Computed values

Compound  System  Functional  Remark  Result
amorphous In-Zn oxide (In:Zn = 2:1)  Zn atom (bonded to 4 O; 3.78 Å from the defect) (the lower in coupling of 2 such) at an O vacancy (charge +2; the missing O was bonded to 3 In; nearest metals In at 2.0 Å, In at 2.3 Å, Zn at 3.3 Å, In at 3.3 Å and In at 3.6 Å)  HSE06 on r2SCAN geometries  such values missed their lab check; a learned potential made the glass; the structure isn't a minimum in HSE06; includes a lasting rearrangement of the glass  quadrupole coupling C_Q of ⁶⁷Zn -26.5 MHz
amorphous In-Zn oxide (In:Zn = 1:3)  Zn atom (bonded to 4 O; 3.33 Å from the defect) at an O vacancy (charge +2; the missing O was bonded to 4 Zn; nearest metals Zn at 1.9 Å, Zn at 2.1 Å, Zn at 2.4 Å, Zn at 2.9 Å and Zn at 2.9 Å)  LAK on r2SCAN geometries  such values missed their lab check; a learned potential made the glass  quadrupole coupling C_Q of ⁶⁷Zn -6.4 MHz
gallium zinc oxide (amorphous, 1 Ga per 5 Zn)  Zn atom (bonded to 4 O at 1.89 to 2.04 Å), quenched structure 3, no defects  HSE06 on r2SCAN geometries  such values missed their lab check; a learned potential made the glass  quadrupole coupling C_Q of ⁶⁷Zn -22.0 MHz
gallium zinc oxide (amorphous, 1 Ga per 1 Zn)  Zn atom (bonded to 4 O; 2.53 Å from the defect) at interstitial H (charge +1; as a hydroxyl; nearest metals Zn at 2.2 Å, Zn at 2.5 Å, Ga at 2.7 Å, Zn at 2.7 Å and Ga at 2.8 Å)  HSE06 on r2SCAN geometries  such values missed their lab check; a learned potential made the glass; includes a lasting rearrangement of the glass  quadrupole coupling C_Q of ⁶⁷Zn 24.3 MHz
amorphous In-Zn oxide (In:Zn = 1:2)  Zn atom (bonded to 4 O; 2.62 Å from the defect) at interstitial H (charge -1; as H on metal; nearest metals Zn at 1.6 Å, In at 1.9 Å, Zn at 2.1 Å, Zn at 2.6 Å and Zn at 3.2 Å)  DFT-r2SCAN  such values missed their lab check; a learned potential made the glass; usually not the lowest form at this charge  quadrupole coupling C_Q of ⁶⁷Zn 17.0 MHz; field-gradient asymmetry η 0.37
amorphous phase of In-Ga-Zn-O with 1:3:2 cation stoichiometry  Zn atom (neighbours O at 1.93, 1.97, 2.04 and 2.16 Å; nearest metal Zn at 2.68 Å; 3.68 Å from the defect) at interstitial H (charge +1; as a hydroxyl; nearest metals Ga at 2.4 Å, In at 2.6 Å, Ga at 2.7 Å, Zn at 2.9 Å and Ga at 3.2 Å)  DFT-r2SCAN  such values missed their lab check; a learned potential made the glass; the sign means little, as η is near 1  quadrupole coupling C_Q of ⁶⁷Zn 21.8 MHz; field-gradient asymmetry η 0.95
gallium zinc oxide (amorphous, 1 Ga per 2 Zn)  Zn atom (bonded to 4 O; 2.54 Å from the defect) at interstitial H (charge +1; as a hydroxyl; nearest metals Ga at 2.5 Å, Zn at 2.5 Å, Zn at 2.8 Å, Ga at 3.0 Å and Zn at 3.3 Å)  LAK on r2SCAN geometries  such values missed their lab check; a learned potential made the glass; includes a lasting rearrangement of the glass  quadrupole coupling C_Q of ⁶⁷Zn -16.6 MHz
indium zinc oxide (amorphous, 1 In per 5 Zn)  Zn atom (bonded to 4 O; 3.45 Å from the defect) at an O vacancy (charge +2; the missing O was bonded to 4 Zn; nearest metals Zn at 1.9 Å, Zn at 1.9 Å, Zn at 2.1 Å, Zn at 2.3 Å and Zn at 3.4 Å)  DFT-r2SCAN  such values missed their lab check; a learned potential made the glass; includes a lasting rearrangement of the glass  quadrupole coupling C_Q of ⁶⁷Zn -23.6 MHz; field-gradient asymmetry η 0.89